At the vdW-DF3-opt2 level, trigonal WPdTe$_3$Se (P3m1) shows a N(E) within ~0.2 eV of E$_F$ of 0.461 states/eV per atom.
At the r²SCAN+SOC level, orthorhombic RhAlCu$_2$ (Pmm2) shows a N(E) within ~0.2 eV of E$_F$ of 0.393 states/eV per atom.
At the DFT (r2SCAN) level, TiIn2AlO6 (R3) (-2% biaxial strain in the (0001) plane) shows a calculated energy gap of 0.0 eV.
At the DFT (PBEsol) level, trigonal Pb$_2$Cd$_6$S$_7$Se (P3m1) shows a V/N of 27 A^3/atom.
At the DFT (LDA) level, Co3Pt2Fe3 (R-3m) (remark: doubtful: it includes the strain energy of another functional's geometry) shows a formation energy per atom of 0.1 eV/atom.
According to DFT (PBEsol), PbZn4S3Se2 (I-4m2) has a CBM effective mass of 0.60 m₀.
At the HSEsol level, Cd2SbCl (R3m) (on the lattice of Cd2AsCl) shows a calculated energy gap of 0.0 eV.
At the rVV10 level, n-butane (C$_4$H$_{10}$) (at 3 GPa) (remark: doubtful) shows a directionally averaged hole effective mass (harmonic mean) of 1.858 m₀.
According to DFT (LDA), rhombohedral CS$_{14}$ (R$\bar{3}$m) (at 3 GPa) has a CBM effective mass of 0.49 m₀.
At the SOGGA level, Mn2FeCoNi2 (P3m1) (+4.5% shear strain between [11-20] and [1-100]) shows a N(E) within ~0.2 eV of E$_F$ of 1.156 states/eV per atom, a spin polarization ratio near the Fermi energy of -50.93 % and a highest spin moment of any atom of 3.275 Bohr magnetons.
At the DFT (PBEsol) level, rhombohedral Rb$_4$BeAsP (R3m) (on the lattice of Cs4BeAsP) shows a calculated energy gap of 0.6 eV.
According to WC, cubic SrZrIrAl (F$\bar{4}$3m) has a K$_0$ of 114 GPa.